At the r2SCAN molecular dynamics level, the recoil ejection of HfF from the surface of amorphous HfO2 with 6.7 OH per nm², then modified (OH replaced by F: 5.0 per nm²) (kick along the outward normal to the group HfF as a whole, which has 3 Hf-O and 2 Hf-F bonds to the surface and whose Hf lies 1.91 Å below the highest atom, 1.19 nm² cell at 0 K, one trajectory after a recoil of 17.33 eV, the departing fragment being the kicked atoms with any ligands that hung on them, less any that have broken away) (remark: a learned potential made the glass) shows a retarding force on the leaving fragment at 13.3 fs of 5.73 eV/Å, a retarding force on the leaving fragment at 26.8 fs of 8.08 eV/Å, a retarding force on the leaving fragment at 41.8 fs of 9.14 eV/Å, a retarding force on the leaving fragment at 64.3 fs of 5.50 eV/Å, a retarding force on the leaving fragment at 94.3 fs of 2.14 eV/Å and a retarding force on the leaving fragment at 130.3 fs of 1.63 eV/Å.
At the r2SCAN molecular dynamics level, the recoil ejection of Si(OH)2 from the surface of α-quartz SiO₂(0001) with a geminal silanol density of 9.7 nm⁻² (kick along the outward normal to the group Si(OH)2 as a whole, which has 2 Si-O bonds to the surface and whose Si lies 1.00 Å below the highest atom, 1.44 nm² cell at 0 K, one trajectory after a recoil of 17.04 eV, the departing fragment being the kicked atoms with any ligands that hung on them, less any that have broken away) (remark: may be off, as the trajectory didn't conserve energy well) shows a retarding force on the leaving fragment at 7.45 fs of 8.29 eV/Å, a retarding force on the leaving fragment at 16.48 fs of 9.38 eV/Å, a retarding force on the leaving fragment at 26.6 fs of 8.92 eV/Å, a retarding force on the leaving fragment at 42.45 fs of 4.21 eV/Å, a retarding force on the leaving fragment at 72.28 fs of 1.07 eV/Å and a retarding force on the leaving fragment at 119.58 fs of 2.04 eV/Å.